Simulation summary

| Compound | Space group | Theory | Heat of formation [eV/atom] |
|---|---|---|---|
| LiHoW2O8 | P2/c, No. 13 | DFT-r2SCAN | -2.76 |
| LaV3O9 | C222_1, No. 20 | DFT-r2SCAN | -2.82 |
| Co3Sn(PO4)4 | Pm, No. 6 | r2SCAN+U | -2.03 |
| Cs3Np2OCl10 | C2/m, No. 12 | r2SCAN+U | -2.28 |
| Pt3Zn | C2/m | DFT-r2SCAN | -0.32 |
| Hf4GaC2Te | P-6m2, No. 187 | DFT-r2SCAN | -0.86 |
| Ag6AuS4 | Cm | DFT-r2SCAN | -0.07 |
| La3PtCu3 | Imm2 | DFT-r2SCAN | -0.45 |
| Tl3Sr2US6 | C2/m, No. 12 | r2SCAN+rVV10 | -1.50 |
| Ca2Rh3 | Immm, No. 71 | DFT-r2SCAN | -0.37 |
| KCeAgTe4 | Pmmn, No. 59 | r2SCAN+rVV10 | -1.01 |
| CsGdTeSe | P6_3mc, No. 186 | r2SCAN+rVV10 | -1.82 |
| Mg2FeMoO6 | P1 | r2SCAN+U | -2.30 |
| ScHf3Al8 | P3m1, No. 156 | DFT-r2SCAN | -0.51 |
| SrPtNpO6 | P-31c, No. 163 | DFT-r2SCAN | -2.34 |
| Zr4CuZn | P4/mmm | DFT-r2SCAN | -0.16 |
| Li3Ce3InS8 | R-3m, No. 166 | DFT-r2SCAN | -1.77 |
| CsCuPS3 | P2_1/c, No. 14 | r2SCAN+rVV10 | -0.79 |
| Na2MgPdH6 | P4/mmm, No. 123 | DFT-r2SCAN | -0.27 |
| aragonite-type PrBO3 | - | DFT-r2SCAN | -3.28 |
| zircon-type HoVO4 | - | DFT-r2SCAN | -3.32 |
| KScSeS | R3m | DFT-r2SCAN | -1.95 |
| ZrV2B2 | I4/mmm, No. 139 | DFT-r2SCAN | -0.68 |
| Y2RhAs2 | P6_3/mmc, No. 194 | DFT-r2SCAN | -1.40 |